Computed values

Formula, Space group, System, Method, Surface energy γ [J m⁻²]
ZnHfN₂(11-20) surface, "R-3m, No. 166", 13.2 Å thick film, r2SCAN, 1.39
Ga₃AlAs₃Sb(11-20) surface, "R3m, No. 160", 10.2 Å thick film, SevenNet-0 (machine-learned potential), 0.48
C38-type manganese aluminum germanide(100) surface, -, 3.8 Å thick film, PET-OMat-S (machine-learned potential), 1.29
Ca₂Mg₃Au₂Ga(010) surface, "Cm, No. 8", 6.5 Å thick film, SevenNet-0 (machine-learned potential), 0.63